First-principles data

Bi4SeTe5 (R-3m), +1.6% uniaxial strain along [1-100] by rVV10 => strain-induced change in total energy 1.277 meV/atom, stress along the uniaxial loading direction (positive for tension) 0.740 GPa
V3Ge (P4/mmm) by AM05 => calculated E_gap 0.0 eV; vs experiment: V3Ge (A15, Pm-3n): band gap = 0 eV (a metal, no gap)
InGa2AlN2As2 (Pm) by HSE06 => calculated E_gap 0.0 eV
PtIrTi4 (P4/mmm) by r2SCAN-L => ΔHf -0.7 eV per atom